First-principles data

crystal & space group & theory & remark & result \\
\hline
TiAgPt$_2$ & P$\bar{6}$m2 & DFT (PBEsol) & - & Debye temperature derived from elastic moduli 258.8 K \\
ZrS & P4/nmm & DFT-LDA & doubtful & mean magnitude of the group velocity on the Fermi surface 5.069 10⁵ m/s \\